Task: estimate the DFT (PBEsol) result for LaAgF4 (space group P4/mmm, no. 123) (remark: doubtful).
Answer: direction-averaged hole mass mh (harmonic mean) 6.447 m0

Task: estimate the DFT (r2SCAN) result for Ca3NSb (space group P63/mmc, no. 194).
Answer: direction-averaged hole mass mh (harmonic mean) 0.224 m0

Q: What does r²SCAN+D4 give for Rb2TeSOF4 (space group Cm) (remark: doubtful)?
A: The direction-averaged hole mass mh (harmonic mean) is 7.145 m0.

Task: estimate the rSCAN result for RbO (space group Immm, no. 71).
Answer: direction-averaged hole mass mh (harmonic mean) 2.670 m0